Computed values

[r²SCAN+rVV10] ordered Ga0.5Al0.5Te (P63mc): shear modulus G = 16 GPa, Young modulus = 40 GPa
[r²SCAN+rVV10] ordered Ba0.5Ca0.5Te (R-3m): theoretical VBM–CBM gap = 1.77 eV
[r²SCAN+U] double perovskite La2CoTiO6: theoretical Eg^dir = 3.04 eV
[r²SCAN] Pr2NiZn (P21/m): atomic volume = 24.3 Å³/atom
[r²SCAN] Ti5Ru8Ge3 (Pm-3m), (211)-oriented surface (remark: may be polar): surface energy = 2.83 J m⁻²
[r²SCAN] In8Bi (I4/mmm), (301)-oriented surface: meta-GGA (r2SCAN) adsorption energy for *O = 0.05 eV
[r²SCAN] Li23Zr12N23 (R3): atomic volume = 10.5 Å³/atom
[r²SCAN] Tb6ThSe8 (Fm-3m) (remark: 4f moments left out): net spin moment = 0.00 μB per atom
[r²SCAN+rVV10] MgHg2ZnGa6As6Se4 (Pm): bulk modulus = 65 GPa
[r²SCAN] MgGa5O8 (F-43m): ρ = 5.58 g/cm3, signed distance to the hull of all other phases (positive above) = 117 meV per atom, cohesive energy per atom = 4.84 eV per atom, N(EF) = 0.09 per eV per atom
[r²SCAN] V4ZnSi7 (C2/c), (100)-oriented surface: surface energy = 2.20 J m⁻²
[r²SCAN] Ba3Mg2Sc2As2O5 (I4/mmm): enthalpy of formation = -2.65 eV per atom
[r²SCAN] KCa2LaFe2O6(TeO3) (P21): shear modulus G = 26 GPa, Young modulus = 66 GPa
[r²SCAN] NiAlSi (P3m1): bulk modulus = 150 GPa
[HSE06] Ba16TiOsW6O40 (Cm): enthalpy of formation = -2.63 eV per atom
[r²SCAN] Y5Ni10Al2 (Imm2), (110)-oriented surface, treated as non-magnetic: work function = 3.47 eV